ZnPt2CaSi (space group P4/nmm, tetragonal), neutral V_Pt (5-fold site), 30-atom host supercell | HSE12s | N(E) within ~0.4 eV of EF: 0.408 states/eV per atom
Sc4AsSb2Bi (space group P2/m, monoclinic) | WC | N(E) within ~0.4 eV of EF: 0.217 states/eV per atom
TaRu3B (space group Pm-3m), neutral Ta vacancy, 35-atom cell | DFT (PBEsol) | N(E) within ~0.4 eV of EF: 0.554 states/eV per atom
ScHfZr2N (space group P2/m), Bi substituting for Sc, 1 in 6 | r2SCAN meta-GGA | N(E) within ~0.4 eV of EF: 0.810 states/eV per atom